According to PET-OMat-S (machine-learned potential), a neutral Cr vacancy (site 2 of 2) in RbCrI3 in P-1 (30-atom cell, from the pure elements) has a formation energy of -0.74 eV.
At the DFT-r2SCAN level, the Cu2Pt (10-10) surface in P-3m1, trigonal (film thickness 4.6 Å) shows a surface energy of 1.86 J/m2.
At the MACE-MPA-0 (machine-learned potential) level, La2N2Pt in I4/mmm, tetragonal shows an elastic constant C44 of 40.90 GPa, a Poisson's ratio (Hill average) of 0.296, a longitudinal speed of sound in a polycrystal of 4.055 km/s, a transverse speed of sound in a polycrystal of 2.182 km/s and an elastic Debye temperature of 276.8 K.
At the DFT-r2SCAN level, manganese incorporated on the nickel sublattice (site 2 of 3) in GeNi4Sb3Y2 in C222, orthorhombic (on 1 of 12 sublattice sites) shows a density of states within about 0.4 eV of the Fermi level of 0.442 states/eV per atom, a spin polarisation near the Fermi level of -5.48 %, a net spin moment of the cell of 4.231 μB and a largest spin moment on one atom of 3.835 μB.
At the HLE16 level, cadmium incorporated on the yttrium sublattice in F5SrY in C2/c, monoclinic (on 1 of 4 sublattice sites) shows a calculated widest gap near the Fermi level of 6.758 eV and a calculated gap between filled and empty levels of 1.153 eV.
According to DFT-HSE06, MnO2S2Sr2Zn in Cm, monoclinic has a calculated widest gap near the Fermi level of 3.180 eV, a calculated gap between filled and empty levels of 3.180 eV and a largest spin moment on one atom of 4.384 μB.
At the DFT-PBEsol level, Li5Y3 in Amm2 shows a mean distance from Y to its 12 nearest neighbours of 3.312 Å.
At the DFT-HSE06 level, indium incorporated on the magnesium sublattice in AsCoMg in Pnma, orthorhombic (on 1 of 8 sublattice sites) shows a density of states within about 0.4 eV of the Fermi level of 0.175 states/eV per atom, a spin polarisation near the Fermi level of 27.18 %, a net spin moment of the cell of 12.17 μB and a largest spin moment on one atom of 1.646 μB.